bare β-Si3N4(0001), surface N atom (bonded to 2 Si, and to Ta of the adsorbate; 0.2 Å below the adsorbate-free surface's top heavy atom) beside intact adsorbed TaCl5, coverage 0.67 per nm² by r2SCAN+rVV10 (remark: the surface is metastable, as it has a lower form; partly dissociated, with a bond stretched by over 18%) → minimum N–Si bond length 1.76 Å, maximum bond distance r_max(N–Si) 1.79 Å, surface–adsorbate N–Ta bond length 1.96 Å